We ran r²SCAN with HSE06 band edges + a polaron self-interaction correction on a Hf atom occupying a Ga lattice site (HfGa) in gallium aluminum phosphide (GaAl$_3$P$_4$) (P$\bar{4}$3m) (ordered alloy) (remark: such peaks were too low in GaN; this method missed its lab check on levels) and found that its emission peak if radiative (hole capture at charge 0) is 1.75 eV. When a Zn atom (bonded to 5 O at 1.94 to 2.22 Å) in In-Zn-O in the amorphous phase (In:Zn at. ratio 1:1) (melt-quench model no. 7, without defects) is calculated with r²SCAN with semicore states (remark: such values missed their lab check; a learned potential made the glass; the sign means little, as η is near 1), the quadrupole coupling C_Q of ⁶⁷Zn is 30.7 MHz. We ran r2SCAN meta-GGA on a vacancy of S next to interstitial H in 2H-MoS2 (P63/mmc) (2H polytype, at the measured lattice, charge +1, C3v symmetry, local vibrational mode: the highest of 2) and found that its isotope shift of the harmonic wavenumber (D in place of the defect's H) is -306.2 cm-1 and its harmonic H/D wavenumber ratio (D in place of the defect's H) is 1.408. When Ag in bcc Mo (at the Σ13 (510)[001] STGB) (1.32 solute atoms/nm²) is calculated with DFT (PBEsol) (remark: the same calculation in r2SCAN missed its lab check), the segregation energy from its most stable site in bulk Mo (negative if bound) (most stable site) is -1.11 eV.